Simulation summary

crystal, space group, case, functional, remark, ω_max(Γ) [cm-1]
Ru3Cu2Co7, P3m1, -, PET-OMat-S (machine-learned potential), without LO-TO splitting, 281
NaHTe, #11, -, HSE06, without LO-TO splitting, 2074
CsCl-type RuGa, -, "(001) biaxial strain, ε∥ = +1.5%, ε⊥ = 0", optB88-vdW, without LO-TO splitting, 196
Ti2WGe2, P4/mbm, -, PET-OMat-S (machine-learned potential), without LO-TO splitting, 329
Ta₂NbSe₄, #6, -, PET-MAD-S 1.6 (machine-learned potential), without LO-TO splitting, 289
SrCd₂N₂, #164, -, PBEsol, without LO-TO splitting, 357
Pt₂VTeSe₅, #8, -, MACE-MPA-0 (machine-learned potential), without LO-TO splitting, 194
Ag₂ZnSiSe₂Te₂, #5, -, MACE-MPA-0 (machine-learned potential), without LO-TO splitting, 346
In₃BiTe₄, #139, -, PET-MAD-S 1.6 (machine-learned potential), without LO-TO splitting, 99
VFe₂Al, #225, +0.5% (001) biaxial strain, r2SCAN, without LO-TO splitting, 392
Sc₂AsSe, #59, -, PBEsol, without LO-TO splitting, 271
NiAgAl₄, #156, -, PET-OMat-S (machine-learned potential), without LO-TO splitting, 340
Ga6As5Sb, P3m1, -, PBEsol, without LO-TO splitting, 266
Hf4C3S, Cmmm, -, MACE-MPA-0 (machine-learned potential), without LO-TO splitting, 585
Cd₅ZnSe₅Te, #143, -, Stillinger-Weber (force field), without LO-TO splitting, 297
Ag2HfSSe2, C2/m, -, MACE-MPA-0 (machine-learned potential), without LO-TO splitting, 292
TaPtSSe3, P3m1, -, rVV10, without LO-TO splitting, 312
AgHf₂N₃, #164, -, r2SCAN, without LO-TO splitting, 641
Ta₆FeP₂, #189, -, MACE-MPA-0 (machine-learned potential), without LO-TO splitting, 253
CuZnAs, #186, -, SevenNet-0 (machine-learned potential), without LO-TO splitting, 223
Mg₄In₃Sn, #123, -, PET-OMat-S (machine-learned potential), without LO-TO splitting, 184
Fe₆SnGe, #123, -, MACE-MPA-0 (machine-learned potential), without LO-TO splitting, 237
Mn3Fe2Co2, R3m, -, MEAM (force field), without LO-TO splitting, 268
LaAsO₃, #160, -, PBEsol, without LO-TO splitting, 724
KLaZr₂O₆, #123, -, PBEsol, without LO-TO splitting, 757
Zr₄PbSiN₂, #10, -, PBEsol, without LO-TO splitting, 557
Ga₂Hf₂O₇, #12, -, PBEsol, without LO-TO splitting, 785
SbO₂IF₈, #14, -, HSE06+D3(BJ), without LO-TO splitting, 882
Ca₂AuO₂Cl, #166, -, LDA, without LO-TO splitting, 627
Ge₇STe₆, #166, -, PET-OMAD-S (machine-learned potential), without LO-TO splitting, 196
AgCo₄Ni₃, #156, -, PET-OMat-S (machine-learned potential), without LO-TO splitting, 280
Fe₄Co₃Pd, #139, -, MACE-MPA-0 (machine-learned potential), doubtful: it relaxed to a cell whose proportions differ from the given one's by over 8%; without LO-TO splitting, 248